Computed values

Calculations on CsRbNaIrCl6 (F-43m) with r2SCAN meta-GGA yield a hole mass (harmonic mean over directions) of 2.582 m_e and a highest zone-centre vibration of the computed cell of 333.6 cm⁻¹.
With DFT (PBEsol), we obtain for Rb2AuBr (R3m, No. 160) a hole mass (harmonic mean over directions) of 3.182 m_e, a shear modulus (Hill average) of 5.24 GPa, a Young's modulus (Hill average) of 13.78 GPa, an elastic constant C11 of 16.45 GPa and an elastic constant C12 of 9.39 GPa.
With DFT-LDA, we obtain for antifluorite Li2O a hole mass (harmonic mean over directions) of 1.338 m_e.
Calculations on NaAsS2 (C2/c, No. 15) with N12 yield a hole mass (harmonic mean over directions) of 1.486 m_e, a shear modulus (Hill average) of 13.35 GPa, a Young's modulus (Hill average) of 33.88 GPa, a Poisson's ratio (Hill average) of 0.269 and a longitudinal speed of sound in a polycrystal of 3.728 km/s.
With DFT (PBEsol), we obtain for K2LiScI5Br (Cm) (remark: doubtful) a hole mass (harmonic mean over directions) of 1.058 m_e.
Calculations on Cs2Pt3Te4 (Fmmm, No. 69) with DFT-LDA yield a hole mass (harmonic mean over directions) of 0.375 m_e.
Calculations on Y4SeS3Te2 (C2) with GLLB-SC yield a hole mass (harmonic mean over directions) of 0.444 m_e.
With mBEEF, we obtain for Sr2Ca3Bi2O2 (P-4m2, No. 115) a hole mass (harmonic mean over directions) of 0.235 m_e and an energy of mixing from Sr5Bi2O2 and Ca5Bi2O2 in the P4/mmm structure of 9.919 meV/atom.